DFT results

[transition-state theory with Eckart tunneling on ωB97M-V//ωB97X-D3(BJ)] the gas-phase protolysis MoOCl3 + HCOOH → MoO(HCOO)Cl2 + HCl (remark: this method missed its lab check on rates; overstated, as the saddle lies below the reactants): log10 P_rxn (per collision, T = 100 °C, high-pressure limit) = -5.0, log10 P_rxn (per collision, T = 200 °C, high-pressure limit) = -5.2, log10 P_rxn (per collision, T = 300 °C, high-pressure limit) = -5.3, log10 P_rxn (per collision, T = 400 °C, high-pressure limit) = -5.4
[r2SCAN+rVV10] clean (111) surface of copper, Ta atom (in Cl4Ta; bonded to 4 Cl, and to 4 Cu of the surface) of the adsorbed product of the step TaCl5 → TaCl4* + Cl*, at a coverage of 1.14/nm² (remark: the product may have lower forms): shortest Ta–Cl bond = 2.29 Å, maximum Ta–Cl bond length = 2.41 Å, closest Ta–Cu contact distance to the surface = 2.41 Å, max. Ta-Cu bond length (adsorbate-substrate) = 3.10 Å, vertical distance above the highest heavy atom of the adsorbate-free surface = 2.2 Å
[PBEsol at r2SCAN's lattice] zircon (ZrSiO4), (P_Si–H_i) defect complex, defect charge 0, Cs point symmetry: P-H bond distance at the defect site = 1.413 Å
[r2SCAN meta-GGA] GaAs (space group F-43m), zinc on the gallium sublattice at the Ga core of an undissociated 60° perfect dislocation, Burgers vector 1/2⟨110⟩, line along ⟨110⟩, glide plane (111), core structure: glide set, with a 5/7 ring and a single period, one defect per 16.0 Å of line (remark: this method missed its lab check in Si; includes the potential of a charged line, which depends on the cell): defect–dislocation interaction energy, attraction counted as positive, Fermi energy 0.16 eV above the valence band edge = 0.32 eV, defect–dislocation interaction energy, attraction counted as positive, Fermi energy 0.72 eV above the valence band edge = 0.32 eV
[r2SCAN ΔSCF on r2SCAN+rVV10 geometries] α-cristobalite SiO2(101) with 4.9 single silanols per nm², O atom (in C12H29O4Zr; bonded to H, C and Zr; donating an H bond to O) of reacted Zr(OiPr)4 (turned into C12H29O4Zr (with H from the slab, on O)), coverage 0.61 per nm² (remark: its lab check passed, but had no case like this; other products may be lower): E_B(O 1s) (adsorbate-free surface E_vac = 0, calibrated to one experimental line) = 538.35 eV, O 1s binding energy shift relative to the substrate peak = 0.38 eV, initial-state term of ΔE_B(O 1s) relative to the substrate line = 0.50 eV, final-state (screening) contribution to the O 1s binding energy shift from the substrate line = -0.12 eV
[HSE06 hybrid DFT] InGaZnO4 (space group P2/m), (N_O–V_In) defect complex, Ga and Zn ordered in rows, charge -1, spin 1/2, on the In site with 6 O at a mean 2.19 Å and the O site with 1 Ga and 3 In at a mean 2.15 Å, about C1 symmetry, nucleus: In with 5 O at 2.10 to 2.27 Å and 1 N at 2.23 Å, 2.23 Å from the atom with the most spin (remark: this charge is never the stable one; the isotropic part lacks core polarization): smallest-magnitude principal component of the indium-115 hyperfine interaction = -119 MHz, A(¹¹⁵In) principal value (second largest in magnitude) = -126 MHz, ¹¹⁵In HFC tensor principal value of greatest magnitude = -133 MHz
[r2SCAN meta-GGA] interstitial F in amorphous In-Zn oxide (In:Zn = 2:1) (remark: a learned potential made the glass; not checked against measurements; a lower hop is often missed; one hop doesn't show how mobile it is): σ over sites of the minimum single-hop migration barrier, F at q = -1 = 0.43 eV
[r2SCAN meta-GGA] BAs (space group F-43m), Be_i at the 90° As-core Shockley partial, Burgers vector 1/6⟨112⟩, line along ⟨110⟩, glide plane (111), core structure: glide set, with the double-period reconstruction, one defect per 13.5 Å of line: d_NN(Be) at the dislocation core, q = -2 = 2.16 Å, Loewdin partial charge of the beryllium atom at the dislocation core, for overall defect charge -2 = 1.37 e, core-centre distance of the minimum-energy site, charge -2 = 3.5 Å, ΔV/V (Voronoi) of its most favorable site in the clean core (q = -2) = 6.1 %
[PBEsol ΔSCF on r2SCAN+rVV10 geometries] clean (111) surface of iridium, Ru atom (bonded to 6 C, and to 4 Ir of the surface) of intact adsorbed RuCp2, at a coverage of 0.98/nm² (remark: its lab check passed, but had no case like this; partly dissociated, with a bond stretched by over 18%; its calibration, in a metal, may not carry over; at best metastable, as a reacted form is lower; less sure for a transition metal in a compound): E_B(Ru 3d5/2) (E_F = 0, calibrated to one experimental line) = 279.88 eV
[r2SCAN+rVV10] hydroxylated hexagonal La2O3(0001) (10.0 OH nm⁻²), reaction O-AlMeCl* + H2O → O-AlCl(OH)* + CH4 (co-reactant's ligand exchange; following O-H* + AlMe2Cl → O-AlMeCl* + CH4; the grafted Al is bonded to one O and one OH of the surface), surface supercell of 1.20 nm² (remark: the saddle covers only a later part of the step): lower limit of the transition-state imaginary frequency = 853 cm-1
[r2SCAN with semicore states] amorphous In-Ga oxide (In:Ga = 1:2), O atom (bonded to 1 In and 2 Ga at 1.81 to 2.21 Å), defect-free, quenched sample 3 (remark: such values missed their lab check; a learned potential made the glass): ¹⁷O C_Q = -4.71 MHz
[ωB97M-V//ωB97X-D3(BJ)] oxidative addition reaction Mo(C6H6)(CO)2 + CH3OH → MoH(C6H6)(CH3O)(CO)2 in the gas phase (remark: this method missed its lab check on transition metals' reaction enthalpies; the path may end in a higher isomer of the product): ΔH of reaction at 298 K = -68.1 kJ mol⁻¹, Gibbs free energy of reaction at 100 °C and 1 bar = -5.1 kJ mol⁻¹, Gibbs free energy of reaction at 200 °C and 1 bar = 12.1 kJ mol⁻¹, Gibbs free energy of reaction at 300 °C and 1 bar = 29.0 kJ mol⁻¹, Gibbs free energy of reaction at 400 °C and 1 bar = 45.8 kJ mol⁻¹
[r2SCAN-D4/SMD//B3LYP-D4] the aqueous cleavage of the Sn-O bond of Sn(OH)3-OSi(OH)3 (a cluster model of a silicate of Sn) by F⁻, 3 further explicit waters, etchant at 1 mol/L, a path on which the metal first binds the new group (remark: this method missed its lab check; includes the metal's uptake of water; the metal may hold too few waters; forms with a further bridge, which can be much lower, were left out): G_rel of the product complex (25 °C, reference: infinitely separated reactants) = -70.4 kJ mol⁻¹
[optB88-vdW//rev-vdW-DF2] reaction Ti(N(CH3)2)2Cl2* + H* → Ti(N(CH3)2)Cl2* + HN(CH3)2* on Al-terminated Al3Ti(110) precovered with 17.1 H per nm², A = 1.4 nm² (remark: the same calculation in rev-vdW-DF2 missed its lab check on clean surfaces' barriers; the layer rearranges into a higher form than its reference, and a lower one may exist; the surface itself rearranges; the search may have missed a lower arrangement of the layer): E_act vs. separately adsorbed reactants = 1.43 eV
[HSE06 hybrid DFT] rutile (TiO2), (Mg_Ti–V_O) defect complex, charge +1, spin 1/2, about C1 symmetry, nucleus: Mg with 5 O at 1.95 to 2.02 Å, part of the defect, 2.0 Å from the atom with the most spin (remark: this charge is never the stable one; the isotropic part lacks core polarization): ²⁵Mg Fermi contact term a_iso = 3.45 MHz, axial component b of the ²⁵Mg hyperfine tensor (A_∥ = A_iso + 2b) = -0.29 MHz
[ωB97M-V/SMD//B3LYP-D4] Ge–Si bond oxidation by aqueous H2O2/HF in the Ge(OH)3-SiH3 cluster model of SiGe, microsolvated by 3 additional waters, 1 M etchant with its components preassociated, oxidation via a stepwise route (remark: this method missed its lab check; no saddle was found, so a constrained structure stands in for it): ΔG of TS2 vs. separated reactants (Ge–Si cleavage, 25 °C) = 15.1 kJ mol⁻¹
[optB86b-vdW on r2SCAN geometries] RhSi (space group Pnma), Nb migration by the interstitial mechanism, axes b < a < c (remark: not checked against measurements): migration energy along [010] = 1.22 eV, 3D migration barrier = 1.76 eV, dissolution energy of Nb at the rate-limiting saddle point (reference: bulk niobium) = 4.74 eV, true interstitial energy above the ground-state configuration on a host lattice site = 0.70 eV, migration barrier for purely interstitial diffusion, without occupying a host lattice site = 0.52 eV
[r2SCAN on HSE06 geometries] ferroelectric orthorhombic HfO2, Mg_Hf center, charge -1, spin 1/2, about C1 symmetry, nucleus: Mg with 6 O at 2.10 to 2.22 Å, part of the defect, 2.11 Å from the atom with the most spin (remark: this charge is never the stable one; the electron may be partly the host's own): ²⁵Mg nuclear quadrupole coupling constant = 5.13 MHz, Voronoi atomic spin population ρ = -0.005 electrons
[PBEsol on r2SCAN geometries] Ni3Si (space group Pm-3m), vacancy-mediated migration of Li, substitutional on the Ni site, paired with V_Ni (remark: not checked against measurements): binding energy of the solute–vacancy pair (positive values mean binding) = 0.04 eV
[DD-PBE0 on HSE06 geometries] beta-Ga2O3, C_O center, charge -1, spin 1/2, on the O site with 3 Ga at a mean 1.87 Å, about Cs symmetry, nucleus: Ga with 4 O at 1.84 to 1.85 Å, 3.36 Å from the atom with the most spin, mean of 2 alike (remark: the isotropic part lacks core polarization): gallium-69 contact hyperfine constant = -6.67 MHz, axial hyperfine coupling constant b of ⁶⁹Ga (with A∥ = a + 2b) = 0.24 MHz
[rev-vdW-DF2] adatom of hydrogen on the (0001)-oriented titanium surface, 1.9 H/nm², most stable site (remark: this method missed its lab check on pure metals; magnetic, but relaxed without spin): adsorption energy of H relative to ½ H2(g) (negative = exothermic) = -1.08 eV
[HSE06 on r2SCAN geometries] a-GaZnO (Ga:Zn = 1:5), O atom (bonded to 4 Zn; 3.72 Å from the defect) at an O vacancy holding one H (charge -1; as H on metal; the missing O was bonded to 1 Ga and 3 Zn; nearest metals Ga at 1.7 Å, Zn at 1.8 Å, Zn at 2.3 Å, Zn at 2.6 Å and Zn at 3.1 Å) (remark: such values missed their lab check; a learned potential made the glass; it may ionize in a larger cell; metals trap two of the electrons, and in HSE06 such forms are almost never as stable as charge +1): ¹⁷O C_Q = 3.71 MHz
[r2SCAN meta-GGA] O diffusion along the Σ3(112)[1-10] symmetric tilt GB in bcc Nb (remark: this method missed its lab check): relative energy of substitutional O, referenced to the most stable O state there = 2.12 eV, energy of the O interstitial relative to the lowest-energy O configuration there = 0.00 eV
[ωB97M-V/C-PCM//B3LYP-D4] the aqueous cleavage of the B-N bond of B(NH2)2-NHB(NH2)2 (a cluster model of boron nitride) by HF2⁻, 3 further explicit waters, etchant at 1 mol/L, associative path (remark: this method missed its lab check; in ωB97M-V/SMD it lies below a neighboring minimum, so is no barrier from that side): ΔG of TS2 vs. separated reactants (H transfer, 25 °C) = 66.7 kJ mol⁻¹, free energy of the H-transfer transition state TS3 relative to the isolated reactants at 25 °C = 69.4 kJ mol⁻¹